Computed values

1. monoclinic zirconia (space group P21/c), H_{i}, in the q = +1 charge state: DFT-r2SCAN nearest-neighbor H–Zr distance 2.38 Å, H–Zr stretching force constant for the nearest Zr atom 2.5 eV/Å², separation between hydrogen and its 4th closest neighboring oxygen atom 2.51 Å, H–O stretching force constant for the 4th nearest O atom -0.6 eV/Å²